DFT results

## C5H5BrClN (Pca21, #29)
HISS results
mean electron mass: 3.02 m_e

## HfZr2S3Se3 (R3), -1% uniaxial strain along [11-20]
rev-vdW-DF2 results
remark: doubtful
mean electron mass: 0.50 m_e